| Crystal | Space group | System | Functional | Remark | Equilibrium activation energy of diffusion by Ti vacancies, from its most stable site (Ti-rich) [eV] | Equilibrium activation energy of diffusion by Ti vacancies, from its most stable site (Si-rich) [eV] |
|---|---|---|---|---|---|---|
| TiSi | Pnma | dissolved Fe, rich limits set by the pure elements or spontaneous vacancies, ignoring other compounds | PBEsol on r2SCAN geometries | the same calculation in r2SCAN missed its lab check | 8.57 | 4.61 |
| Ti₅Si₃ | P6₃/mcm, hexagonal | Ca solute, Δμ_i ≤ 0 and vacancy E_f ≥ 0 as the only bounds on the rich limits, no limits from other compounds | RPBE on r2SCAN geometries | the same calculation in r2SCAN missed its lab check; this route is in doubt | 5.18 | 3.98 |